Computed values

Ca₃Y₃AgS₈ (R3̄m); r2SCAN; G 39.8 GPa; modulus of elasticity 99.4 GPa; Poisson ratio 0.25; D_calc 3.56 g/cm^3; K 66.0 GPa; universal anisotropy index A^U 0.49
Rb₂CdH₄ (Pnma); r2SCAN; conduction-band effective mass 0.73 mₑ
Sr₂UNpN₆ (C2/m); r2SCAN; color coordinate L* 66; a* -1; yellowness (b*) 7; C*ab 7
Ca₂MnO₃ (P3̄m1); r²SCAN+U; mn* parallel to the (001) plane 0.81 mₑ; me*[001] 0.95 mₑ